monoclinic RbAgAlF6 in C2
functional: SevenNet-l3i5 (machine-learned potential)
remark: doubtful
formation energy: -2.7 eV/atom

trigonal YSc4GaN6 in P-3m1, same cell size and shape as YSc4InN6
functional: HSE06 hybrid DFT
calculated band gap: 1.3 eV

rhombohedral Ti2PdN in R-3m
functional: DFT (PBEsol)
formation energy: -1.3 eV/atom

W2SiP in P4mm
functional: HSE06 hybrid DFT
remark: without LO-TO splitting
highest optical phonon frequency at Γ: 390 cm^-1

monoclinic PtPdSe4 in C2/m, under biaxial strain of -1.5% in the (100) plane
functional: r2SCAN+D3(BJ)
calculated band gap: 0.0 eV

trigonal SrMn2Sb2 in P-3m1
functional: SevenNet-l3i5 (machine-learned potential)
remark: not the ground state
volume per atom: 28 Å3/atom

tetragonal NaBaSeF in P4/nmm
functional: GW (G0W0@HSE06)
calculated direct gap E_g,dir: 4.952 eV

BClBrI in P21/m
functional: PET-OMat-S+D3(BJ) (machine-learned potential)
isotropic shear modulus μ (Hill approximation): 2.82 GPa
polycrystalline Young's modulus (Hill): 7.25 GPa
polycrystalline Poisson's ratio ν (Hill average): 0.285

cubic TiPdNiSn in F-43m
functional: DFT (PBEsol)
mean density of states in a window of roughly ±0.2 eV centred on E_F: 0.646 states/eV per atom
mean Fermi velocity ⟨v_F⟩: 3.160 10⁵ m/s
elastic stiffness constant C11: 163.8 GPa
elastic stiffness constant C12: 171.7 GPa
elastic stiffness constant C44: 62.99 GPa

ZnCd3Hg2Se4Te2 in Cm
functional: HSE06 hybrid DFT
hole effective mass (harmonic mean over directions): 0.139 m_0
Cd2HgSe2Te–Zn2HgSe2Te mixing energy (P3m1 endmembers as reference): 6.634 meV/atom

MgZn3S2Te2 in R3m
functional: vdW-DF-cx
electron effective mass m*: 0.14 m_0

orthorhombic CaLaNi2Si4 in Amm2, at p = 2 GPa
functional: r2SCAN meta-GGA
frequency of the lowest Γ-point optical mode (negative values denote imaginary frequencies): 117.2 cm^-1